Computed values

[HSE06-D3//r2SCAN+rVV10] atomic N adsorbed on GaN(10-10), with one NH2 on each top Ga and one H on each top N, 1.01 adsorbates per nm² (remark: not checked against measurements; at best metastable, as a reacted form is lower in r2SCAN+rVV10): E_ad (negative values indicate attraction to the surface) = -1.34 eV, adsorption energy E_ads, with ½ E(N2) as the adsorbate reference = 3.56 eV
[RPBE//rev-vdW-DF2] CH3CH2I adsorbed on Ir(111) precovered with 7.8 Cl per nm², 1.03 nm² cell (remark: the same calculation in rev-vdW-DF2 missed its lab check on clean surfaces; the search may have missed a lower arrangement of the layer): adsorption energy, with more negative values meaning stronger binding = 0.86 eV, ΔΔE_ads vs. clean surface (positive = weaker binding) = 1.01 eV
[RPBE//rev-vdW-DF2] Mo((CH3)3CN)2Cl2 adsorbed on Mo(110) precovered with 9.1 NH per nm², lateral cell area: 1.75 nm² (remark: the same calculation in rev-vdW-DF2 missed its lab check on clean surfaces; the layer rearranges into a higher form than its reference, and a lower one may exist; the layer has a lower arrangement that the search missed): adsorption energy, with more negative values meaning stronger binding = 0.50 eV
[r2SCAN+rVV10//rev-vdW-DF2] Si-terminated Mo3Si(110) with 17.7 Si per nm² preadsorbed plus adsorbed atomic F, lateral cell area: 1.35 nm² (remark: the same calculation in rev-vdW-DF2 missed its lab check on clean surfaces; the search may have missed a lower arrangement of the layer): adsorption energy, with more negative values meaning stronger binding = -5.33 eV, ΔΔE_ads vs. clean surface (positive = weaker binding) = -0.42 eV
[RPBE//rev-vdW-DF2] (CH3)2NNH2 adsorbed on CO-precovered Rh(111) with 9.9 CO per nm², lateral cell area: 1.01 nm² (remark: the same calculation in rev-vdW-DF2 missed its lab check on clean surfaces): adsorption energy, with more negative values meaning stronger binding = 0.71 eV, ΔΔE_ads vs. clean surface (positive = weaker binding) = 1.07 eV